Computed values

polar orthorhombic (Pca21) ZrO2 with Sr on 6.25% of the cation sites and compensating vacancies on 3.12% of the O sites, clamped to the polar phase's (111) plane at 0% biaxial strain, in its own lowest orientation, one quasi-random Zr30Sr2O62 cell; r2SCAN+rVV10 (remark: not checked against measurements); shortest edge of the pseudocubic cell 5.066 Å; middle edge of the pseudocubic cell 5.135 Å; longest edge of the pseudocubic cell 5.292 Å
Y-doped tetragonal HfO2 (P42/nmc, 12.5% cation substitution, 3.12% of O sites vacant for charge compensation) with dopants sequentially filling adjacent cation planes perpendicular to the b axis of the polar phase, Hf28Y4O62 periodic cell, no epitaxial constraint, relaxed lattice; GGA-PBEsol (remark: the tetragonal cell is distorted, and is tetragonal only on average); shortest edge of the pseudocubic cell 5.101 Å; middle edge of the pseudocubic cell 5.108 Å; longest edge of the pseudocubic cell 5.130 Å
vacancy-containing Hf0.5Zr0.5O2, antipolar o-phase (Pbca), 1.56% of O lattice sites unoccupied without compensation, epitaxial constraint: polar phase (111), biaxial strain +2%, orientation of lowest energy for this phase, 1 SQS, Hf16Zr16O63; LDA (remark: not checked against measurements); shortest edge of the pseudocubic cell 5.022 Å; middle edge of the pseudocubic cell 5.043 Å; longest edge of the pseudocubic cell 5.237 Å
Hf0.5Zr0.5O2, polar orthorhombic Pca21 structure, O sublattice 3.12% vacant with no charge compensation, epitaxial constraint: polar phase (001), biaxial strain -2%, orientation of lowest energy for this phase, 1 SQS, Hf16Zr16O62; LDA (remark: not checked against measurements); shortest edge of the pseudocubic cell 4.898 Å; middle edge of the pseudocubic cell 5.091 Å; longest edge of the pseudocubic cell 5.207 Å
antipolar orthorhombic (Pbca) ZrO2 with Ce on 12.5% of the cation sites, clamped to the polar phase's (111) plane at -2% biaxial strain, in its own lowest orientation, one quasi-random Zr28Ce4O64 cell; r²SCAN (remark: not checked against measurements); shortest edge of the pseudocubic cell 5.077 Å; middle edge of the pseudocubic cell 5.125 Å; longest edge of the pseudocubic cell 5.267 Å
ZrO2 in the centrosymmetric, antipolar orthorhombic Pbca structure, film constrained in plane to the (101) net of the polar phase, biaxially strained by +3%, in its own energetically favored orientation; r²SCAN (remark: not checked against measurements); shortest edge of the pseudocubic cell 5.137 Å; middle edge of the pseudocubic cell 5.185 Å; longest edge of the pseudocubic cell 5.224 Å
Tb-doped monoclinic HfO2 (P21/c) with Tb on 18.8% of cation sites and charge-compensating vacancies on 4.69% of O sites, cell and ions relaxed to zero stress, single Hf26Tb6O61 SQS cell; GGA-PBEsol (remark: not checked against measurements); shortest edge of the pseudocubic cell 5.180 Å; middle edge of the pseudocubic cell 5.205 Å; longest edge of the pseudocubic cell 5.318 Å
monoclinic (P21/c) HfO2 with Ho on 18.8% of the cation sites and compensating vacancies on 4.69% of the O sites, stress-free, one quasi-random Hf26Ho6O61 cell; GGA-PBEsol (remark: not checked against measurements); shortest edge of the pseudocubic cell 5.171 Å; middle edge of the pseudocubic cell 5.198 Å; longest edge of the pseudocubic cell 5.313 Å
Sc-doped monoclinic ZrO2 (P21/c) with Sc on 12.5% of cation sites and charge-compensating vacancies on 3.12% of O sites, epitaxial constraint: polar phase (111), biaxial strain +2%, orientation of lowest energy for this phase, 1 SQS, Zr28Sc4O62; GGA-PBEsol (remark: not checked against measurements); shortest edge of the pseudocubic cell 4.975 Å; middle edge of the pseudocubic cell 5.115 Å; longest edge of the pseudocubic cell 5.324 Å
Hf0.5Zr0.5O2 (polar orthorhombic Pca2₁) doped with Sr on 3.12% of the cation sublattice and charge-balanced by vacancies on 1.56% of O sites, epitaxial constraint: polar phase (111), biaxial strain -1%, orientation of lowest energy for this phase, 1 SQS, Zr16Hf15SrO63; GGA-PBEsol (remark: not checked against measurements); shortest edge of the pseudocubic cell 5.025 Å; middle edge of the pseudocubic cell 5.064 Å; longest edge of the pseudocubic cell 5.229 Å
non-polar orthorhombic HfO2 (space group Pbcn) co-doped with 3.12 cat.% Si and 3.12 cat.% Ti, cell and ions relaxed to zero stress, single Hf30SiTiO64 SQS cell; GGA-PBEsol (remark: not checked against measurements); shortest edge of the pseudocubic cell 4.878 Å; middle edge of the pseudocubic cell 5.159 Å; longest edge of the pseudocubic cell 5.671 Å
t-phase Hf0.5Zr0.5O2 (space group P42/nmc) with 6.25 cation% Ca and 12.5 cation% Ta, cell and ions relaxed to zero stress, single Hf13Zr13Ta4Ca2O64 SQS cell; HSE06 (remark: not checked against measurements; the tetragonal cell is distorted, and is tetragonal only on average); shortest edge of the pseudocubic cell 5.077 Å; middle edge of the pseudocubic cell 5.098 Å; longest edge of the pseudocubic cell 5.303 Å